Computed values

TiV3Ru4 (space group P4/mmm) / MACE-MPA-0 (machine-learned potential) / shear modulus (VRH average): 70.50 GPa / Young's modulus E in the Hill approximation: 191.7 GPa / elastic stiffness c11: 336.4 GPa / elastic stiffness c12: 153.6 GPa / elastic stiffness c13: 195.7 GPa / elastic stiffness c33: 288.6 GPa
SrLaCo2N2 (space group P-4m2) / PET-OMat-S (machine-learned potential) / shear modulus (VRH average): 48.82 GPa / Young's modulus E in the Hill approximation: 128.6 GPa / elastic stiffness c11: 285.6 GPa / elastic stiffness c12: 40.80 GPa / elastic stiffness c13: 62.45 GPa / elastic stiffness c33: 171.3 GPa
ScTiSnN (space group P-6m2) / SevenNet-0 (machine-learned potential) / shear modulus (VRH average): 43.31 GPa / Young's modulus E in the Hill approximation: 117.9 GPa / elastic stiffness c11: 215.8 GPa / elastic stiffness c12: 128.2 GPa / elastic stiffness c13: 104.6 GPa / elastic stiffness c33: 183.0 GPa
Rb₂SrOsO₆ (space group No. 225) / r²SCAN / shear modulus (VRH average): 42.53 GPa / Young's modulus E in the Hill approximation: 108.5 GPa / elastic stiffness c11: 172.3 GPa / elastic stiffness c12: 34.32 GPa / elastic stiffness c44: 30.44 GPa
BaAlAuGa₂ (space group No. 44) / PET-OMat-S (machine-learned potential) / shear modulus (VRH average): 28.73 GPa / Young's modulus E in the Hill approximation: 72.89 GPa / ν_H: 0.269 / polycrystalline longitudinal elastic wave velocity v_l: 3.568 km/s / transverse elastic wave velocity in the polycrystal: 2.007 km/s / θ_D from elastic constants: 232.7 K
Pt8SnGe (space group C2/m) / MACE-MPA-0 (machine-learned potential) / shear modulus (VRH average): 49.00 GPa / Young's modulus E in the Hill approximation: 135.3 GPa / ν_H: 0.381 / polycrystalline longitudinal elastic wave velocity v_l: 3.899 km/s / transverse elastic wave velocity in the polycrystal: 1.712 km/s / θ_D from elastic constants: 222.1 K
LuTiAl₆ (space group No. 123) / MACE-MPA-0 (machine-learned potential) / shear modulus (VRH average): 62.31 GPa / Young's modulus E in the Hill approximation: 153.7 GPa / elastic stiffness c11: 156.8 GPa / elastic stiffness c12: 62.92 GPa / elastic stiffness c13: 66.08 GPa / elastic stiffness c33: 159.8 GPa
K₂NiBr₅ (space group No. 107) / SevenNet-l3i5 (machine-learned potential) / shear modulus (VRH average): 3.55 GPa / Young's modulus E in the Hill approximation: 9.69 GPa / elastic stiffness c11: 19.17 GPa / elastic stiffness c12: 9.37 GPa / elastic stiffness c13: 8.68 GPa / elastic stiffness c33: 16.14 GPa
SrCu₂Te₂ (space group No. 139) / PET-MAD-S 1.6+D3(BJ) (machine-learned potential) (remark: doubtful: the cell is unstable against strain in DFT) / shear modulus (VRH average): 14.62 GPa / Young's modulus E in the Hill approximation: 40.21 GPa / elastic stiffness c11: 112.5 GPa / elastic stiffness c12: 16.72 GPa / elastic stiffness c13: 32.43 GPa / elastic stiffness c33: 94.35 GPa
Zr3C2N (space group I4/mmm) / SevenNet-l3i5 (machine-learned potential) / shear modulus (VRH average): 140.8 GPa / Young's modulus E in the Hill approximation: 352.2 GPa / elastic stiffness c11: 416.1 GPa / elastic stiffness c12: 172.8 GPa / elastic stiffness c13: 121.4 GPa / elastic stiffness c33: 457.4 GPa
BaAg₂Cl₈ (space group No. 97) / PBEsol / shear modulus (VRH average): 2.41 GPa / Young's modulus E in the Hill approximation: 6.87 GPa / elastic stiffness c11: 22.57 GPa / elastic stiffness c12: 12.48 GPa / elastic stiffness c13: 11.04 GPa
Hf3MoRu2 (space group P4/mmm) / MACE-MPA-0 (machine-learned potential) / shear modulus (VRH average): 80.62 GPa / Young's modulus E in the Hill approximation: 211.7 GPa / elastic stiffness c11: 348.7 GPa / elastic stiffness c12: 123.7 GPa / elastic stiffness c13: 107.0 GPa / elastic stiffness c33: 326.9 GPa
Zn₃GaAlS₆ (space group No. 160) / MACE-MPA-0 (machine-learned potential) / shear modulus (VRH average): 27.93 GPa / Young's modulus E in the Hill approximation: 73.79 GPa / elastic stiffness c11: 114.2 GPa / elastic stiffness c12: 55.81 GPa / elastic stiffness c13: 41.39 GPa / elastic stiffness c33: 113.6 GPa
Pb₄Se₃S (space group No. 8) / PET-OMat-S (machine-learned potential) / shear modulus (VRH average): 3.79 GPa / Young's modulus E in the Hill approximation: 9.73 GPa / ν_H: 0.282 / polycrystalline longitudinal elastic wave velocity v_l: 1.489 km/s / transverse elastic wave velocity in the polycrystal: 0.820 km/s / θ_D from elastic constants: 79.29 K
CaMgZn₂In (space group No. 119) / PET-MAD-S 1.6 (machine-learned potential) / shear modulus (VRH average): 23.26 GPa / Young's modulus E in the Hill approximation: 60.54 GPa / elastic stiffness c11: 66.25 GPa / elastic stiffness c12: 42.58 GPa / elastic stiffness c13: 39.27 GPa / elastic stiffness c33: 84.29 GPa
Ba₂Zn₂SnAs (space group No. 187) / MACE-MPA-0 (machine-learned potential) / shear modulus (VRH average): 20.35 GPa / Young's modulus E in the Hill approximation: 51.33 GPa / elastic stiffness c11: 71.70 GPa / elastic stiffness c12: 27.90 GPa / elastic stiffness c13: 23.27 GPa / elastic stiffness c33: 42.59 GPa
Sn₄Se₃S₅ (space group No. 8) / rVV10 / shear modulus (VRH average): 19.16 GPa / Young's modulus E in the Hill approximation: 48.68 GPa / ν_H: 0.271 / reciprocal of the direction-averaged inverse hole effective mass: 0.745 m₀
BaFe₂Si₂N (space group No. 139) / MACE-MPA-0 (machine-learned potential) / shear modulus (VRH average): 43.13 GPa / Young's modulus E in the Hill approximation: 111.9 GPa / elastic stiffness c11: 123.5 GPa / elastic stiffness c12: 76.23 GPa / elastic stiffness c13: 61.51 GPa / elastic stiffness c33: 189.3 GPa
Mg₂Zn₂STe₃ (space group No. 8) / MACE-MPA-0 (machine-learned potential) / shear modulus (VRH average): 17.40 GPa / Young's modulus E in the Hill approximation: 45.93 GPa / ν_H: 0.320 / polycrystalline longitudinal elastic wave velocity v_l: 3.953 km/s / transverse elastic wave velocity in the polycrystal: 2.036 km/s / θ_D from elastic constants: 220.0 K
SrBeSbH (space group No. 156) / LDA / shear modulus (VRH average): 46.22 GPa / Young's modulus E in the Hill approximation: 109.4 GPa / elastic stiffness c11: 141.1 GPa / elastic stiffness c12: 28.54 GPa / elastic stiffness c13: 27.53 GPa
CaZnSi2N4 (space group I-4) / PBEsol / shear modulus (VRH average): 74.71 GPa / Young's modulus E in the Hill approximation: 194.2 GPa / elastic stiffness c11: 314.2 GPa / elastic stiffness c12: 99.73 GPa / elastic stiffness c13: 143.0 GPa
VCr₃Ru₄ (space group No. 229) / PET-OMat-S (machine-learned potential) / shear modulus (VRH average): 67.15 GPa / Young's modulus E in the Hill approximation: 179.0 GPa / frequency of the highest optical mode at Γ in the computed cell: 251.3 cm-1 / ν_H: 0.333 / polycrystalline longitudinal elastic wave velocity v_l: 5.322 km/s / transverse elastic wave velocity in the polycrystal: 2.664 km/s
Cd5SnS5Te (space group P3m1) / PBEsol / shear modulus (VRH average): 12.80 GPa / Young's modulus E in the Hill approximation: 36.24 GPa / elastic stiffness c11: 92.98 GPa / elastic stiffness c12: 58.23 GPa / elastic stiffness c13: 53.96 GPa / elastic stiffness c33: 130.9 GPa
AsSI (space group No. 11) / PBEsol+D3(BJ) (remark: doubtful: the cell is unstable against strain in DFT) / shear modulus (VRH average): 10.25 GPa / Young's modulus E in the Hill approximation: 27.33 GPa / ν_H: 0.333
Ga₂Al₂N₃P (space group No. 35) / MACE-MPA-0 (machine-learned potential) / shear modulus (VRH average): 63.07 GPa / Young's modulus E in the Hill approximation: 161.4 GPa / ν_H: 0.280 / H_V (empirical estimate): 9.524 GPa / polycrystalline longitudinal elastic wave velocity v_l: 7.012 km/s / transverse elastic wave velocity in the polycrystal: 3.877 km/s
SrCa₃Sn₂O₈ (space group No. 6) / rigid-ion Morse (force field) / shear modulus (VRH average): 60.67 GPa / Young's modulus E in the Hill approximation: 156.1 GPa / frequency of the highest optical mode at Γ in the computed cell: 713.4 cm-1 / energy of mixing ΔE_mix (reference states: Ca₂SnO₄ and Sr₂SnO₄, both in space group Pbam): 6.720 meV atom⁻¹ / ν_H: 0.287 / polycrystalline longitudinal elastic wave velocity v_l: 6.377 km/s
Sc₂YAlN₄ (space group No. 156) / SevenNet-l3i5 (machine-learned potential) / shear modulus (VRH average): 35.73 GPa / Young's modulus E in the Hill approximation: 97.50 GPa / elastic stiffness c11: 195.0 GPa / elastic stiffness c12: 128.3 GPa / elastic stiffness c13: 113.1 GPa / elastic stiffness c33: 106.8 GPa
La₂AgCuSi₂ (space group No. 187) / MACE-MPA-0 (machine-learned potential) / shear modulus (VRH average): 35.22 GPa / Young's modulus E in the Hill approximation: 89.68 GPa / elastic stiffness c11: 134.0 GPa / elastic stiffness c12: 41.05 GPa / elastic stiffness c13: 48.44 GPa / elastic stiffness c33: 72.59 GPa
K2SnHfTe2Se2 (space group P2/m) / SevenNet-l3i5 (machine-learned potential) / shear modulus (VRH average): 13.97 GPa / Young's modulus E in the Hill approximation: 35.84 GPa / frequency of the highest optical mode at Γ in the computed cell: 151.1 cm-1 / energy of mixing ΔE_mix (reference states: K₂SnHfSe₄ and K₂SnHfTe₄, both in space group P2/m): 12.49 meV atom⁻¹ / ν_H: 0.283 / polycrystalline longitudinal elastic wave velocity v_l: 3.009 km/s
Re₄S₄Te₃Se (space group No. 160) / MACE-MPA-0 (machine-learned potential) / shear modulus (VRH average): 43.54 GPa / Young's modulus E in the Hill approximation: 112.0 GPa / frequency of the highest optical mode at Γ in the computed cell: 420.4 cm-1 / energy of mixing ΔE_mix (reference states: ReSTe and ReSSe, both in space group F-43m): 4.755 meV atom⁻¹ / ν_H: 0.286 / polycrystalline longitudinal elastic wave velocity v_l: 4.099 km/s
Cu2HgO3 (space group R-3m) / SevenNet-0 (machine-learned potential) / shear modulus (VRH average): 14.17 GPa / Young's modulus E in the Hill approximation: 41.17 GPa / elastic stiffness c11: 152.1 GPa / elastic stiffness c12: 126.2 GPa / elastic stiffness c13: 120.8 GPa / elastic stiffness c33: 312.7 GPa
Sc₃Ni₂Cd (space group No. 123) / SevenNet-l3i5 (machine-learned potential) / shear modulus (VRH average): 24.83 GPa / Young's modulus E in the Hill approximation: 67.88 GPa / elastic stiffness c11: 133.5 GPa / elastic stiffness c12: 69.03 GPa / elastic stiffness c13: 70.21 GPa / elastic stiffness c33: 93.41 GPa